Within r2SCAN on HSE06 geometries, In_Zr in monoclinic zirconium(IV) oxide (charge +1, spin 1, about C1 symmetry, nucleus: O with 3 Zr at 2.05 to 2.18 Å, 2.7 Å from the atom with the most spin) (remark: a lower, rearranged state exists) is found to have a ¹⁷O NQCC of -1.87 MHz and a spin density integrated over the atom's Voronoi cell of 0.098 electrons. Within r2SCAN on HSE06 geometries, F_O-Sn_Hf in monoclinic hafnium(IV) oxide (P2₁/c) (charge 0, spin 1/2, on the O site with 3 Hf at a mean 2.08 Å, about C1 symmetry, nucleus: O with 2 Hf at 2.04 to 2.06 Å and 1 Sn at 2.15 Å, 2.15 Å from the atom with the most spin) (remark: this charge is never the stable one) is found to have a ¹⁷O NQCC of 1.20 MHz and a spin density integrated over the atom's Voronoi cell of 0.056 electrons. Ca on Al's site next to interstitial H in alpha-Al2O3 (R-3c) (charge -1, spin 1/2, about C1 symmetry, nucleus: O with 4 Al at 1.86 to 1.98 Å and 1 H at 2.06 Å, 2.06 Å from the atom with the most spin, the lower in isotropic coupling's size of 2 such) was studied in r2SCAN on HSE06 geometries (remark: this charge is never the stable one), where its ¹⁷O NQCC equals 2.29 MHz and its spin density integrated over the atom's Voronoi cell equals 0.049 electrons.